According to DFT-r2SCAN, Ag solute at the Σ7(321)[-111] STGB of fcc Cu (one solute atom per 0.96 nm²) (remark: not checked against measurements) has a free-surface segregation energy from a substitutional site in bulk Cu (negative if bound) (solute at its most stable site on either fracture surface) of -0.84 eV. According to DFT-r2SCAN, Sn at the Cu(111)/TaN(0001) coincidence interface with Ta-terminated WC-type TaN (one solute atom per 0.66 nm², matched at 4:3 surface cells, rotated by 30°, TaN strained by -0.6% and -0.6%) (remark: not checked against measurements; an idealized interface, with no sites tried inside the TaN; the host has moments that may be an artifact; the conductor would break within itself first) has a free-surface segregation energy from a substitutional site in bulk Cu (negative if bound) (solute on the Cu fracture surface) of -1.51 eV.